{"formula": "cubic zinc sulfide", "case": "+1.6% biaxial strain in the (001) plane", "xc": "Stillinger-Weber (force field)", "energy relative to the unstrained cell [meV/atom]": 2.560, "mean in-plane stress, positive in tension [GPa]": 1.300}
{"formula": "AlBP2", "sg": "R3m", "case": "-1.5% biaxial strain in the (11-20) plane, other dimensions held", "xc": "MACE-MPA-0 (machine-learned potential)", "energy relative to the unstrained cell [meV/atom]": 4.786, "mean in-plane stress, positive in tension [GPa]": -3.266}
{"formula": "ordered Si0.5Ge0.25Sn0.25", "sg": "P-4m2", "case": "+2% biaxial strain in the (001) plane", "xc": "GFN1-xTB (tight binding)", "energy relative to the unstrained cell [meV/atom]": 5.466, "mean in-plane stress, positive in tension [GPa]": 1.722}
{"formula": "Hf2Ge", "sg": "I4/mcm", "case": "+2.4% biaxial strain in the (001) plane", "xc": "PBE", "energy relative to the unstrained cell [meV/atom]": 19.45, "mean in-plane stress, positive in tension [GPa]": 6.374}
{"formula": "GaBAsSb", "sg": "R3m", "case": "+2.4% biaxial strain in the (0001) plane, other dimensions held", "xc": "MACE-MPA-0 (machine-learned potential)", "energy relative to the unstrained cell [meV/atom]": 12.17, "mean in-plane stress, positive in tension [GPa]": 3.635}
{"formula": "ordered Sn0.25Si0.75", "sg": "P3m1", "case": "-2.4% biaxial strain in the (0001) plane", "xc": "r2SCAN", "energy relative to the unstrained cell [meV/atom]": 16.25, "mean in-plane stress, positive in tension [GPa]": -4.769}
{"formula": "antifluorite lithium telluride", "case": "+1.2% uniaxial strain along [111]", "xc": "PET-MAD-S 1.6 (machine-learned potential)", "energy relative to the unstrained cell [meV/atom]": 0.573, "uniaxial stress, positive in tension [GPa]": 0.625}
{"formula": "stishovite (silica)", "case": "+2% uniaxial strain along [100], other dimensions held", "xc": "non-SCC DFTB (tight binding)", "energy relative to the unstrained cell [meV/atom]": 5.178, "uniaxial stress, positive in tension [GPa]": 11.03}
{"formula": "palladium (Pd)", "sg": "Fm-3m", "case": "+1.12% shear strain between [110] and [001]", "xc": "GFN1-xTB (tight binding)", "energy relative to the unstrained cell [meV/atom]": 0.077, "shear stress [GPa]": 0.221}
{"formula": "TiSiC2", "sg": "R3m", "case": "+1% biaxial strain in the (0001) plane", "xc": "WC", "energy relative to the unstrained cell [meV/atom]": 2.751, "mean in-plane stress, positive in tension [GPa]": 3.882}
{"formula": "GaAlSb2", "sg": "P-4m2", "case": "+2.25% biaxial strain in the (001) plane", "xc": "LDA", "energy relative to the unstrained cell [meV/atom]": 7.669, "mean in-plane stress, positive in tension [GPa]": 1.888}
{"formula": "body-centered cubic vanadium", "case": "-0.5% biaxial strain in the (001) plane", "xc": "MEAM (force field)", "energy relative to the unstrained cell [meV/atom]": 0.499, "mean in-plane stress, positive in tension [GPa]": -1.147}
{"formula": "cristobalite-type boron arsenate", "case": "+0.5% biaxial strain in the (001) plane", "xc": "MACE-MPA-0 (machine-learned potential)", "energy relative to the unstrained cell [meV/atom]": 0.121, "mean in-plane stress, positive in tension [GPa]": 0.308}
{"formula": "antifluorite sodium selenide", "sg": "Fm-3m", "case": "+1.5% uniaxial strain along [001]", "xc": "PET-OMAD-S (machine-learned potential)", "energy relative to the unstrained cell [meV/atom]": 0.636, "uniaxial stress, positive in tension [GPa]": 0.525}
{"formula": "ordered Sc0.5Ga0.5N", "sg": "R-3m", "case": "+2% biaxial strain in the (0001) plane, other dimensions held", "xc": "PBE", "energy relative to the unstrained cell [meV/atom]": 12.80, "mean in-plane stress, positive in tension [GPa]": 9.456}
{"formula": "ordered Sc0.5Al0.5N", "sg": "P3m1", "case": "+2.4% biaxial strain in the (0001) plane, other dimensions held", "xc": "PBEsol", "energy relative to the unstrained cell [meV/atom]": 16.47, "mean in-plane stress, positive in tension [GPa]": 8.659}